Simulation summary

According to HSE06+D3(BJ), NbTe2Br2 (P-1, No. 2) (+1.5% (001) biaxial strain) has a calculated direct band gap of 1.183 eV.